{"formula": "gas-phase dissociation B(O)Me → BMe + O", "xc": "B2GP-PLYP-D3(BJ)//ωB97X-D3(BJ)", "remark": "not checked against measurements", "energy required to break the bond at T = 0 K [eV]": 9.31}
{"formula": "quartz (SiO2)", "sg": "P3_221", "case": "(P_Si–S_O) defect complex, charge +1, atom: P with 3 O at 1.53 to 1.55 Å and 1 S at 2.00 Å, part of the defect", "xc": "HSE06 ΔSCF on r²SCAN geometries", "remark": "such values missed their lab check, which had only other elements", "P 2p core-level binding energy shift relative to substitutional P on the Si site in charge state +1 [eV]": -0.82}